Within PBEsol, β-Al2TiO5 (space group Cmcm) is found to have a conduction-band effective mass of 2.45 m_0.

CCuNO (space group #11) was studied in r²SCAN+D3(BJ), where its conduction-band effective mass equals 1.43 m_0.

Within r²SCAN+rVV10, CdCl<sub>2</sub>O<sub>2</sub>Sn<sub>2</sub> (space group #12) is found to have a conduction-band effective mass of 0.48 m_0.

ordered CaSn<sub>0.5</sub>Si<sub>0.5</sub>P<sub>2</sub> (space group #82) (on the lattice of Cd2SnSiP4) was studied in r2SCAN (remark: doubtful), where its conduction-band effective mass equals 0.76 m_0.